Computed values

[r2SCAN+rVV10] LuNb6Cl18(10-11) surface (R-3), outermost layer Cl, subsurface Lu, from the bulk band edges: ionization potential = 5.64 eV
[r2SCAN meta-GGA] TeO3 (R-3c), (01-12) surface, ending in half a plane of O over O and Te, from the bulk band edges: ionization potential = 10.21 eV
[r2SCAN meta-GGA] ordered Cd0.5Zn0.5S(102) surface (I-42d), outermost layer S, subsurface Cd2Zn2S2, from the bulk band edges: ionization potential = 6.30 eV
[HSE06 hybrid DFT] C18H10N4O4Zn(01-1) surface (P-1), outermost layer H (out of OH), subsurface H (out of ZnCH), C, C, H, a half-occupied layer of C, N, ZnC (out of ZnCH), C, O (out of OH) and N, from the bulk band edges: ionization potential = 6.53 eV
[HSE06 hybrid DFT] Ba3TiS5(100) surface (I4/mcm), outermost layer Ba, subsurface 2 S, from the bulk band edges: ionization potential = 4.75 eV
[HSE06 hybrid DFT] calcium molybdate(100) surface (I4_1/amd), outermost layer O, subsurface CaMoO2, from the bulk band edges: ionization potential = 8.91 eV
[r2SCAN+rVV10] In5As3S3(010) surface (Pmm2), outermost layer InAs, subsurface InS, from the bulk band edges: ionization potential = 5.30 eV
[r2SCAN meta-GGA] CuIrSiS4(110) surface (Imma), outermost layer a half-occupied layer of Cu, subsurface 2 S, from the bulk band edges: ionization potential = 5.64 eV
[HSE06 hybrid DFT] Sr3W2O9(10-2) surface (C2/c), outermost layer O, subsurface O and O, from the bulk band edges: ionization potential = 7.79 eV
[HSE06 hybrid DFT] barium cadmium tantalate(01-12) surface (P-3m1), outermost layer a half-occupied layer of O, subsurface BaTa, from the bulk band edges: ionization potential = 6.50 eV
[r2SCAN+rVV10] Ba4Bi2O (I4/mmm), (103) surface, ending in half a plane of Ba over Bi, from the bulk band edges: ionization potential = 2.02 eV
[HSE06 hybrid DFT] strontium bromide(001) surface (Pnma), outermost layer a half-occupied layer of Br, subsurface Sr, a half-occupied layer of Br and 2 Br, from the bulk band edges: ionization potential = 8.61 eV